{"compound": "trigonal CsKTeSe", "space_group": "P3m1, No. 156", "method": "PBEsol", "elastic constant C33 [GPa]": 14.72, "elastic constant C44 [GPa]": 8.29, "Poisson's ratio (Hill average)": 0.300, "longitudinal speed of sound in a polycrystal [km/s]": 2.430, "transverse speed of sound in a polycrystal [km/s]": 1.298, "elastic Debye temperature [K]": 124.2}
{"compound": "hexagonal Y₃RhAg₂Ga₃", "space_group": "P6̄2m, No. 189", "method": "PBEsol", "elastic constant C33 [GPa]": 109.8, "elastic constant C44 [GPa]": 40.62, "highest zone-centre vibration of the computed cell [cm⁻¹]": 202.5, "Poisson's ratio (Hill average)": 0.365, "longitudinal speed of sound in a polycrystal [km/s]": 4.149, "transverse speed of sound in a polycrystal [km/s]": 1.911}
{"compound": "Ba5Co5O14", "space_group": "P-3m1", "method": "PBEsol", "elastic constant C33 [GPa]": 221.4, "elastic constant C44 [GPa]": 39.32, "largest spin moment on one atom [μB]": 2.578, "Poisson's ratio (Hill average)": 0.307}
{"compound": "tetragonal CdZnSiGeAs₄", "space_group": "I4̄, No. 82", "method": "LDA", "elastic constant C33 [GPa]": 98.45, "elastic constant C44 [GPa]": 48.01, "highest zone-centre vibration of the computed cell [cm⁻¹]": 379.8, "energy of mixing from CdZnSi2As4 and CdZnGe2As4 in the I-4 structure [meV/atom]": 2.161, "Poisson's ratio (Hill average)": 0.283, "longitudinal speed of sound in a polycrystal [km/s]": 4.766}
{"compound": "trigonal MgYCuP₂", "space_group": "P3m1, No. 156", "method": "PBEsol", "elastic constant C33 [GPa]": 99.53, "elastic constant C44 [GPa]": 48.60, "Poisson's ratio (Hill average)": 0.246, "longitudinal speed of sound in a polycrystal [km/s]": 5.868, "transverse speed of sound in a polycrystal [km/s]": 3.405, "elastic Debye temperature [K]": 426.3}
{"compound": "trigonal AsSeCl", "space_group": "P3m1, No. 156", "method": "rVV10", "elastic constant C33 [GPa]": 39.08, "elastic constant C44 [GPa]": 13.24, "Poisson's ratio (Hill average)": 0.265}
{"compound": "rhombohedral Zr₃TaS₈", "space_group": "R3̄m, No. 166", "method": "rVV10", "elastic constant C33 [GPa]": 43.96, "elastic constant C44 [GPa]": 5.28, "Poisson's ratio (Hill average)": 0.289}
{"compound": "tetragonal ordered Ga₀.₈Al₀.₂Sb", "space_group": "I4̄m2, No. 119", "method": "PBEsol", "elastic constant C33 [GPa]": 80.96, "elastic constant C44 [GPa]": 38.80, "Poisson's ratio (Hill average)": 0.253, "Vickers hardness (empirical estimate) [GPa]": 4.667, "longitudinal speed of sound in a polycrystal [km/s]": 4.197, "transverse speed of sound in a polycrystal [km/s]": 2.415}
{"compound": "hexagonal Hf₆CoZn₂", "space_group": "P6̄2m, No. 189", "method": "PBEsol", "elastic constant C33 [GPa]": 180.2, "elastic constant C44 [GPa]": 41.91, "Poisson's ratio (Hill average)": 0.333}
{"compound": "trigonal ordered AlAs₀.₂₅Sb₀.₇₅", "space_group": "P3m1, No. 156", "method": "PBEsol", "elastic constant C33 [GPa]": 117.9, "elastic constant C44 [GPa]": 23.88, "Poisson's ratio (Hill average)": 0.277, "Vickers hardness (empirical estimate) [GPa]": 4.493, "longitudinal speed of sound in a polycrystal [km/s]": 4.832, "transverse speed of sound in a polycrystal [km/s]": 2.683}
{"compound": "tetragonal Sc₃Pd₂", "space_group": "P4/mmm, No. 123", "method": "PBEsol", "elastic constant C33 [GPa]": 115.5, "elastic constant C44 [GPa]": 46.84, "Poisson's ratio (Hill average)": 0.314, "longitudinal speed of sound in a polycrystal [km/s]": 4.900, "transverse speed of sound in a polycrystal [km/s]": 2.553, "elastic Debye temperature [K]": 320.4}
{"compound": "rhombohedral Ti₂SbTe₂", "space_group": "R3̄m, No. 166", "method": "rVV10", "elastic constant C33 [GPa]": 57.18, "elastic constant C44 [GPa]": 17.85, "Poisson's ratio (Hill average)": 0.280}
{"compound": "tetragonal Sc₄FeGa₃", "space_group": "P4/mmm, No. 123", "method": "PBEsol", "elastic constant C33 [GPa]": 121.3, "elastic constant C44 [GPa]": 71.67, "Poisson's ratio (Hill average)": 0.264, "longitudinal speed of sound in a polycrystal [km/s]": 5.576, "transverse speed of sound in a polycrystal [km/s]": 3.159, "elastic Debye temperature [K]": 405.2}
{"compound": "trigonal Mg₂B", "space_group": "P3̄m1, No. 164", "method": "r2SCAN", "elastic constant C33 [GPa]": 109.5, "elastic constant C44 [GPa]": 23.08, "Poisson's ratio (Hill average)": 0.232, "longitudinal speed of sound in a polycrystal [km/s]": 7.851, "transverse speed of sound in a polycrystal [km/s]": 4.636, "elastic Debye temperature [K]": 609.9}
{"compound": "tetragonal YFe₂GeP", "space_group": "I4mm, No. 107", "method": "r2SCAN", "elastic constant C33 [GPa]": 212.8, "elastic constant C44 [GPa]": 105.5, "Poisson's ratio (Hill average)": 0.226, "longitudinal speed of sound in a polycrystal [km/s]": 6.426, "transverse speed of sound in a polycrystal [km/s]": 3.825, "elastic Debye temperature [K]": 514.9}
{"compound": "rhombohedral Mg₄Pt₂PdAg", "space_group": "R3̄m, No. 166", "method": "PBEsol", "elastic constant C33 [GPa]": 202.4, "elastic constant C44 [GPa]": 26.38, "Poisson's ratio (Hill average)": 0.380, "longitudinal speed of sound in a polycrystal [km/s]": 3.999, "transverse speed of sound in a polycrystal [km/s]": 1.758, "elastic Debye temperature [K]": 235.0}
{"compound": "Ca2AgGaSe4", "space_group": "I-42m", "method": "HSE06", "elastic constant C33 [GPa]": 50.69, "elastic constant C44 [GPa]": 6.29, "Poisson's ratio (Hill average)": 0.417, "longitudinal speed of sound in a polycrystal [km/s]": 3.559, "transverse speed of sound in a polycrystal [km/s]": 1.344, "elastic Debye temperature [K]": 145.7}
{"compound": "tetragonal Mg₄GaSn", "space_group": "P4/mmm, No. 123", "method": "PBEsol", "elastic constant C33 [GPa]": 75.54, "elastic constant C44 [GPa]": 27.85, "Poisson's ratio (Hill average)": 0.258, "longitudinal speed of sound in a polycrystal [km/s]": 4.846, "transverse speed of sound in a polycrystal [km/s]": 2.768, "elastic Debye temperature [K]": 318.1}
{"compound": "Zr3Mn2Au", "space_group": "P4/mmm", "method": "r2SCAN", "elastic constant C33 [GPa]": 213.3, "elastic constant C44 [GPa]": 35.67, "Poisson's ratio (Hill average)": 0.356}
{"compound": "tetragonal Pt₈Cu", "space_group": "I4/mmm, No. 139", "method": "HSE06", "elastic constant C33 [GPa]": 338.6, "elastic constant C44 [GPa]": 105.4, "Poisson's ratio (Hill average)": 0.356}
{"compound": "Mg2Zn2S3Se", "space_group": "P4/mmm", "method": "PBEsol", "elastic constant C33 [GPa]": 159.1, "elastic constant C44 [GPa]": 50.12, "Poisson's ratio (Hill average)": 0.248, "longitudinal speed of sound in a polycrystal [km/s]": 5.959, "transverse speed of sound in a polycrystal [km/s]": 3.449, "elastic Debye temperature [K]": 440.7}
{"compound": "Pt5Al", "space_group": "P-62m", "method": "PBEsol", "elastic constant C33 [GPa]": 357.9, "elastic constant C44 [GPa]": 50.23, "Poisson's ratio (Hill average)": 0.392, "longitudinal speed of sound in a polycrystal [km/s]": 4.258, "transverse speed of sound in a polycrystal [km/s]": 1.798, "elastic Debye temperature [K]": 246.3}